Computed values

Task: estimate the DFT (r2SCAN) result for V_Ga–Si_Ga in wurtzite gallium nitride (charge -1, C1 symmetry, local vibrational mode: the 4th highest of 6 found about its light atoms, in a phonon gap) (remark: its lab check passed, but had no case like this; the defect has a further local mode, which wasn't calculated).
Answer: Δω_harm (²⁸Si→³⁰Si at defect Si) -3.4 cm^-1 and harmonic ¹⁴N → ¹⁵N isotope shift for an N atom 1.69 Å from the defect Si atom -5.3 cm^-1

Task: estimate the r2SCAN molecular dynamics result for one impact of a neutral 25 eV Ar atom on bare MgO(100) (incident along the normal, aimed at a point 0.1 Å from the highest atom, which is O, on a line that passes 0.09 Å from O at the top and 0.10 Å from Mg 2.1 Å below the top, slab at 0 K, depths below the host's highest atom, negative above it) (remark: the total energy wasn't well conserved; one trajectory, not a mean).
Answer: potential energy change ΔV at 1.2 fs along the trajectory -0.03 eV, potential energy change ΔV at 7.1 fs along the trajectory 0.09 eV, potential energy change ΔV at 13.1 fs along the trajectory 1.23 eV, potential energy change ΔV at 19.4 fs along the trajectory 6.72 eV, potential energy change ΔV at 22.4 fs along the trajectory 9.18 eV and potential energy change ΔV at 30 fs along the trajectory 15.57 eV

Task: estimate the rev-vdW-DF2 with spin-orbit coupling result for a bilayer of HfSSe (S-Hf-Se from the bottom) in AbC AbC stacking (sites lettered from the bottom, anions in capitals) (remark: not checked against measurements).
Answer: energy of the valence band top at the Gamma point measured from the vacuum level above -5.743 eV, VBM weight on layer 1 from the bottom 49 %, VBM weight on layer 2 from the bottom 51 %, CBM at M vs. vacuum (top surface) -5.247 eV, CBM weight on layer 1 from the bottom 42 % and CBM weight on layer 2 from the bottom 58 %

Q: What does r2SCAN on HSE06 geometries give for a Mn_Ti center in tetragonal strontium titanate (charge -2, spin 5/2, about Ci symmetry, nucleus: O with 1 Ti at 1.81 Å, 1 Mn at 2.08 Å and 4 Sr at 2.66 to 2.85 Å, 2.08 Å from the atom with the most spin, mean of 6 alike) (remark: some of the distortion may be the host's own)?
A: The spin-up minus spin-down electron count in the atom's Voronoi cell is 0.045 electrons.

Q: What does DD-r2SCAN give for Sc on Hf's site next to Sr on Hf's site in HfO2 [Pca21] (in its lowest form at each charge) (remark: not checked against measurements)?
A: The relaxation volume of the defect with charge -1, electron chemical potential at the VBM is 13.7 Å^3, the V_rel (q = -1, EF = CBM) is 11.9 Å^3, the change in formation energy per unit tensile biaxial strain in the (001) plane for charge state -1 with the Fermi level at the valence band maximum is -197 meV/% and the ∂E_form/∂ε for [100] uniaxial loading with free lateral relaxation, tensile strain positive, charge -1, Fermi energy at the VBM is -72 meV/%.

Q: What does DFT (r2SCAN) give for As on Ga's site with added H near the interface of Al2O3 on As-terminated In0.5Ga0.5As(001) (5.5 Å into the In0.5Ga0.5As from interface 1, the upper As-terminated (001) face of In0.5Ga0.5As against Al2O3) (remark: one site in one model; the passivant doesn't stay bonded at the defect; this method missed its lab check)?
A: The As-H bond length, charge state +1 is 1.515 angstrom, the harmonic As-H stretch wavenumber, charge state +1 is 2059 cm^-1, the anharmonically corrected As-H stretching frequency, q = +1 is 1947 cm^-1, the harmonic As-D stretch wavenumber at charge state +1 is 1466 cm^-1 and the anharmonically corrected As-D stretch wavenumber for charge state +1 is 1408 cm^-1.

Task: estimate the r2SCAN+rVV10 result for the band of the Si-H stretch of SiH bonded to three Si (one mode per cell) at the reacting site before the step Si-H* + B2H6 → Si-B2H5* + H2 on H–Si(100)(2×1) with one Si–H bond per dimer atom (1.2 nm² cell) (remark: not checked against measurements).
Answer: infrared intensity per cell for polarization perpendicular to the surface 18 km/mol

Task: estimate the r2SCAN+rVV10 result for single-layer GaSe-structured InS atop a polar single layer of α-In2Se3-structured In2S3 (1×1 on 1×1 cells, the polar layer strained to fit) (remark: not checked against measurements).
Answer: biaxial strain of the α-In2Se3-type In2S3 layer -0.31 %, magnitude of the vacuum-level difference across a freestanding α-In2Se3-type In2S3 layer on this lattice 1.648 V and biaxial strain of the GaSe-type InS layer 0.00 %

Q: What does PBE0-D3(BJ)/SMD//B3LYP-D4 with 12 explicit outer waters give for the ligand substitution [Mn(C2H8N2)(H2O)4]²⁺ + C2H8N2 ⇄ [Mn(C2H8N2)2(H2O)2]²⁺ + 2 H2O in aqueous medium (ligand, in any protonation state: ethylenediamine) (remark: the same calculation in ωB97M-V/SMD missed its lab check; the method's mean absolute error on like measurements is 3.3 log units; a structure keeps a stray imaginary mode)?
A: The binding constant expressed as log10 K at 25 °C is 6.2.

Q: What does RPBE give for Cu diffusion along the Σ11 (113)[1-10] symmetric tilt grain boundary in fcc Rh (remark: the same calculation in r2SCAN missed its lab check)?
A: The Q along [1-10] (formation + migration) is 2.22 eV, the Q along [33-2] (formation + migration) is 2.85 eV, the activation energy difference relative to bulk diffusion, along the easiest direction is -0.99 eV and the Ea,gb(min) − Ea,bulk + ΔE_seg is -1.11 eV.

Task: estimate the G0W0@ωB97X-D3(BJ)//ωB97X-D3(BJ) result for gaseous TiF4(NCMe) (name: (acetonitrile)tetrafluorotitanium) (remark: not checked against measurements).
Answer: IE of occupied level 7, numbered from the top with degenerate levels merged 15.6 eV, IE of occupied level 8, numbered from the top with degenerate levels merged 15.8 eV, IE of occupied level 9, numbered from the top with degenerate levels merged 16.5 eV, IE of occupied level 10, numbered from the top with degenerate levels merged 17.3 eV, IE of occupied level 11, numbered from the top with degenerate levels merged 18.7 eV and IE of occupied level 12, numbered from the top with degenerate levels merged 26.2 eV

Q: What does DD-PBE0 on HSE06 geometries give for Zr on Al's site next to Zr on Al's site in alpha-Al2O3 [R-3c] (charge +1, spin 1/2, about D3 symmetry, nucleus: Al with 6 O at 1.83 to 2.01 Å, 3.51 Å from the atom with the most spin, mean of 6 alike)?
A: The ²⁷Al CQ is -3.78 MHz and the spin-up minus spin-down electron count in the atom's Voronoi cell is 0.001 electrons.